* ScNbV4 [F-43m]: HSE06 hybrid DFT (remark: doubtful: the average over energy may be far from the value at the Fermi level itself, and can even change the other way) density of states within about 0.2 eV of the Fermi level 1.581 states/eV per atom
* Ba<sub>2</sub>In<sub>4</sub>O<sub>9</sub>Sr [R32]: r2SCAN meta-GGA mean electron mass 0.28 electron masses
* ordered TaSi<sub>0.5</sub>Ge<sub>0.5</sub> [Cmmm]: r2SCAN meta-GGA volume 16.1 Å³ per atom
* CdAlInGeSbAs3 [P1]: r2SCAN meta-GGA mean distance from Al to its 4 nearest neighbours 2.517 Å